formula & case & functional & remark & result \\
\hline
amorphous form of InGaZnO4 & Ga atom (bonded to 4 O; 3.82 Å from the defect) at an O vacancy holding one H (charge +1; as H on metal; the missing O was bonded to 3 In and 1 Ga; nearest metals In at 2.1 Å, In at 2.2 Å, Ga at 2.3 Å, In at 2.3 Å and Ga at 3.3 Å) & HSE06 on r2SCAN geometries & such values missed their lab check; a learned potential made the glass & gallium-71 quadrupolar coupling C_Q 26.0 MHz \\
amorphous Si2N2O with 1.7 NH2, 3.4 OH and 3.4 NH per nm² & surface Si atom (bonded to O and 2 N, and to O of the adsorbate; 2.1 Å below the adsorbate-free surface's top heavy atom) beside reacted MeCHO (turned into C2H6NO (with NH2 from the slab, on Si)), adsorbate coverage of 0.85 per nm² & PBEsol ΔSCF on r2SCAN+rVV10 geometries & its lab check passed, but had no case like this; one small patch, and a learned potential made the glass; the surface is metastable, as it has a lower form; other products may be lower & Si 2p3/2 core-electron binding energy (CEBE) from the adsorbate-free substrate's vacuum level on a scale anchored to one measured line 107.04 eV; Si 2p3/2 core-level shift with respect to the substrate line 0.58 eV \\